According to PET-OMat-S (machine-learned potential), Ti₂IrGe₂ (space group P4/mnc) has a lowest optical phonon frequency at Γ (imaginary shown as negative) of 59.61 1/cm. At the DFT (PBEsol) level, YNi2Cu4 (space group I4/mmm) shows a lowest optical phonon frequency at Γ (imaginary shown as negative) of 107.5 1/cm. At the DFT (PBEsol) level, HgZn₂Te₃ (space group P3m1) shows a lowest optical phonon frequency at Γ (imaginary shown as negative) of 24.39 1/cm. According to DFT (PBEsol), Pb₄SnSSe₄ (space group C2/m) has a lowest optical phonon frequency at Γ (imaginary shown as negative) of 41.34 1/cm.